With hybrid DFT (HSE06), we obtain for Be4LiNa3Sb4 (I4mm, No. 107) a ΔE_mix vs. P4/nmm NaBeSb and P4/nmm LiBeSb of 9.249 meV per atom.